First-principles data

## L12 TiPt3
PBEsol results
density of states within about 0.4 eV of the Fermi level: 0.758 states/eV per atom

## TaMoSi2C4 (P3m1), Cr substituting for Ta, 1 in 4
r²SCAN results
density of states within about 0.4 eV of the Fermi level: 0.299 states/eV per atom
spin polarisation near the Fermi level: -0.81 %
net spin moment of the cell: 0.809 μB
largest spin moment on one atom: 1.616 μB

## tetragonal MnFeS2 (P-4m2, no. 115), ultrathin sheet, layer count 2
r2SCAN+D3(BJ) results
remark: doubtful
work function: 5.26 eV

## monoclinic Ga7As6Sb (Cm, no. 8), S_{As} defect (site 1 of 3), substitution level 1/12
r2SCAN+rVV10 results
calculated gap between filled and empty levels: 0.000 eV